HSE06 hybrid DFT gives Ba3Sn2O7 (barium tin oxide) [I4/mmm] an E_f of -2.34 eV atom⁻¹.

r2SCAN meta-GGA predicts that Na2Mg2Br3Cl3 [R3] has a volume of 24.6 Å3/atom.

HSE06 hybrid DFT gives YZn3N3 (yttrium zinc nitride) [P63/mmc] an E_f of -0.52 eV atom⁻¹.

DFT (PBE) predicts that CsTiCl3 (cesium titanium chloride) [P-6m2] has a magnetic moment per atom of 0.00 μ_B/atom.

r²SCAN, from the optical spectrum gives BaRh2B2 [I4/mmm] a plasma frequency of the Drude term of 3.16 eV.

HSE06 hybrid DFT predicts that NaTlHPO3 [C2] has a computed energy gap of 5.16 eV.

PET-OMAD, anharmonic (SCPH), static frequency at 300 K, on a structure that the potential relaxed and DFT didn't gives ordered Mg0.5Zn0.5Ni3N [Fm-3m] (temperature: 300) a static frequency of the lowest-lying zone-centre optic mode at 300 K by SCPH with a machine-learning interatomic potential of 102 1/cm.

r2SCAN meta-GGA predicts that Sr2MoO5 (strontium molybdenum oxide) [P4mm] has a volume of 16.2 Å3/atom.

r²SCAN+rVV10 predicts that Zn2NbOCl6 [C2/m] has a volume of 22.3 Å3/atom.

r2SCAN meta-GGA predicts that Ba8HfSn7O24 (barium hafnium tin oxide) [I4/mmm] has a volume of 14.2 Å3/atom.

r2SCAN meta-GGA gives ZrSnF6 (zirconium tin fluoride) [R-3] an E_f of -3.35 eV atom⁻¹.

a learned potential, which relaxed it where DFT didn't predicts that HgNbO3 [C2/m] has a volume after relaxation with a machine-learning potential only of 17.04 Å3/atom, an energy of formation from structural optimisation using only a machine-learning force field of -2.100 eV atom⁻¹ and a distance to the convex hull for the structure optimised solely with a machine-learnt potential of 39 meV per atom.